DFT results

- Sn2Ga3InBe2As8 (P-4): HSE06 calculated energy gap 1.3 eV
- Ni2NdSb2 (I4/mmm), (116) surface, NM calculation: r²SCAN surface energy 0.7 J m⁻²
- SnAg3Ge4P6 (Fmm2): r²SCAN net magnetic moment μ 0.0 μ_B/atom
- Mg4CdS5 (P3m1): r²SCAN formation energy per atom -1.5 eV per atom
- AlB2 (P6/mmm), spin-orbit: if heavy: anisotropic Eliashberg theory in r2SCAN anisotropic Migdal–Eliashberg critical temperature Tc (r²SCAN, SOC-corrected where applicable) 4.1 K
- Ag2SiTe3 (Cc), temperature: 600, bands: hse06, carriers: electrons, doping: 19: strained cells' levels (r2SCAN, without spin-orbit coupling) deformation potential constant E1 for electrons 5.2 eV
- γ-Fe2SiO4 (Fd-3m): HSE06, on the structure from r2SCAN+U, of the electrons alone, at long wavelengths double refraction 0.024, refractive index 1.965; vs expt.: Fe2SiO4 (fayalite, Pnma): size of the birefringence = 0.052, refractive index = 1.86 (at 589 nm, single listed value)
- KLuO2 (R-3m): HSE06 formation energy per atom -2.8 eV per atom
- BaCo2(AsO4)2 (R-3): Boltzmann equation in the hybrid HSE06 (remark: without scattering by spins) lattice thermal conductivity anisotropy ratio κ_max/κ_min at 300 K (BTE, HSE06) 2.19, min. principal κL (300 K, BTE, HSE06) 1.04 W/(m K), average lattice thermal conductivity at 300 K (HSE06) 1.9 W/(m K)
- Cu7Ni2Te12 (Pm): r2SCAN, intrinsic part, bands filled at 300 K r2SCAN spin Hall conductivity with spin polarization parallel to the spin current 290 ħ/e S/cm, r2SCAN SHC 125 ħ/e S/cm
- Ta7O16(BO3) (Pm): r²SCAN mean atomic volume 14 Å3/atom
- Hg2SiSe4 (I-42m): r²SCAN shear modulus μ 14 GPa, Young's modulus E 35 GPa